First-principles data

Compound	Space group	Method	Result
RbTlSe2	I-4m2, No. 119	r2SCAN+rVV10	magnetization M 0.0 μ_B/atom
KLiGeF6	F-43m	DFT (r2SCAN)	calculated density 3.30 g/cm3; formation energy with respect to competing phases 29 meV atom⁻¹; E_coh 4.24 eV/atom
Ba2SbCl	Pnma, No. 62	hybrid DFT (HSE06)	calculated electronic band gap 1.6 eV
YbBi2Te4	R-3m, No. 166	r2SCAN+rVV10	volume per atom 34 Å^3/atom